formula & space group & theory & result \\
\hline
Ba2Zn6Sn3 & #189 & r2SCAN & ρλ product along the least favorable axis 78.6 ×10⁻¹⁶ Ω m² \\
CmSb3S6 & #11 & r2SCAN+rVV10 & average Bader charge of Cm 1.85 e; mean Bader effective charge Q_B of Sb 1.27 e; mean Bader effective charge Q_B of S -0.94 e \\
CuBi & Pmma & r2SCAN+rVV10 & elastic constant C11 109 GPa; elastic constant C12 70.1 GPa; elastic constant C13 20.2 GPa; elastic constant C22 110 GPa; elastic constant C23 16.8 GPa; elastic constant C33 52.8 GPa \\
FeRhPt6 & #123 & r2SCAN & logarithmic volume derivative of the magnetic moment 1.17; B 252 GPa \\